DFT results

amorphous Al2O3 with 7.2 OH per 100 Å² of surface, reaction [C5H7O2]* + Mo(CO)6 → [C5H7O2]Mo(CO)5* + CO at a full inhibitor layer of acetylacetone (enol) (bound by Hacac + OH* → C5H7O2* + H2O; 3.6 per nm²), 1.11 nm² supercell; r2SCAN+rVV10 (remark: one patch of a glass that a learned potential made; the slab has a lower form); d(Mo–O) of the reacting pair at the TS 2.85 Å; d(Mo–C) of the reacting pair at the TS 2.94 Å